DFT results

We ran r2SCAN meta-GGA on Si: the Si(001) surface with 2 Ge and 3 H added, structure 9bc0ac and found that its energy from the start is -0.87 eV.

We ran PBEsol on HfO2: monoclinic HfO2 with 2 C and 2 F added, and 2 O removed, structure 67fd87 and found that its energy from the start is -1.07 eV.